Calculated properties

| Compound | Space group | System | Theory | Result | experimental value |
|---|---|---|---|---|---|
| plutonium(III) bromide (PuBr3) | - | nanosheet | LDA+U+SOC | theoretical band gap 1.94 eV | - |
| tungsten(IV) selenide (WSe2) | P-6m2 | - | r²SCAN | theoretical band gap 1.23 eV | WSe2 (phase not stated): band gap = 1.2 eV (layer-type structure) |
| NaBiSn2O6 (sodium bismuth tin oxide) | C2/m | - | HSE06 | density 5.656 g/cm³; mean distance to the nearest neighbour 2.043 Å; lattice constant a 11.18 Å; lattice constant b 5.636 Å; lattice constant c 5.697 Å; β of the conventional cell 112.3 ° | - |
| CsHTe | P21/m | under an applied pressure of 2 GPa | GGA-PBEsol | theoretical smallest direct gap 1.093 eV | - |
| Tl2SnF2Cl4 | C2/m | (001) in-plane biaxial strain of +1% | HSE06 | theoretical band gap 3.98 eV | - |
| half-Heusler YNiSb | - | (001) in-plane biaxial strain of +1.6% | LDA | energy relative to the unstrained cell 7.564 meV/atom; mean in-plane stress, positive in tension 3.731 GPa | - |
| SrPtTeO6 | P312 | - | HSE06 | theoretical smallest direct gap 4.174 eV | - |
| intermetallic Ti2CoAl5 | P4/mmm | under an applied pressure of 3 GPa | PBEsol+DMFT | theoretical band gap 0.00 eV | - |